According to r2SCAN fit to orders, Monte Carlo, MnNbF6 (P-1) (transition: Néel) has a Néel temperature from energy mapping of 44 K.